[HSE06 hybrid DFT] CuPtO₂ (copper platinum oxide) (Pmna, no. 53), temperature: 300 (remark: without scattering by spins): lattice contribution to the thermal conductivity at room temperature, maximum over all directions (Boltzmann transport, HSE06) = 71.77 W/m-K, isotopically pure mean κ_L at room temperature (HSE06, BTE) = 68.10 W/m-K, phonon thermal conductivity along a at room temperature from the BTE with HSE06 force constants = 71.77 W/m-K, lattice thermal conductivity along the b axis at room temperature from the Boltzmann transport equation with HSE06 = 56.39 W/m-K, c-axis κ_l at room temperature obtained by solving the BTE at the HSE06 level = 71.02 W/m-K
[r2SCAN meta-GGA] sulvanite Cu3VS4 (P-43m), temperature: 300: lattice thermal conductivity along the most conductive direction at room temperature (BTE, r2SCAN) = 8.72 W/m-K, mean κ_lat at room temperature with no phonon–isotope scattering (r2SCAN phonon BTE) = 8.81 W/m-K, four-phonon (4ph) share of scattering among the phonons responsible for heat transport at room temperature from the Peierls–Boltzmann equation in r2SCAN = 12.1 %, phonon MFP at 50% of cumulative κ_L at room temperature from the Boltzmann transport equation with r2SCAN = 116.7 nm, κ_lat along the a axis at room temperature from the phonon Boltzmann equation in r2SCAN = 8.72 W/m-K, κ_lat,b (300 K, BTE, r2SCAN) = 8.72 W/m-K
[HSE06 hybrid DFT] ZnMn2TaON3 (Cm): E_f = -0.99 eV/atom
[rev-vdW-DF2] Sn4As3Te (R-3m): total magnetic moment per atom = 0.00 Bohr magnetons per atom
[r2SCAN meta-GGA] W4Re8Al8Si15Bi4Sb (I4/mmm): E_f = -0.37 eV/atom
[r²SCAN+U] CrLi₆Mg₃O₁₂Si₂ (P1, no. 1): E_f = -2.72 eV/atom
[r2SCAN meta-GGA] PrNi₅P₂ (praseodymium nickel phosphide) (Immm, no. 71): intrinsic resistivity at 300 K = 55.0 uOhm cm
[r²SCAN+rVV10] ScIrTe (scandium iridium telluride) (Pnma, no. 62): G-modulus = 38 GPa, E = 104 GPa
[HSE06 hybrid DFT] Al6WO12 (P-1): mean atomic volume = 9.9 Å3/atom
[r²SCAN+rVV10] Al7Sb9 (F-43m): G-modulus = 12 GPa, E = 32 GPa
[r2SCAN meta-GGA] (112)-oriented As₈Cd₃HgMg₄Zn₄ surface (C2/c, no. 15): E_surf = 0.41 J/m²
[isotropic Eliashberg theory in r²SCAN] Zr₃Nb₂Zn intermetallic (P4mm, no. 99), spin-orbit: if heavy: T_c (isotropic Migdal–Eliashberg) = 6.9 K